## aluminum iridium oxide (AlIrO4) [Cmmm]
r2SCAN results
volume that the moments add: 0.25 %
magnetic deformation: 0.08 %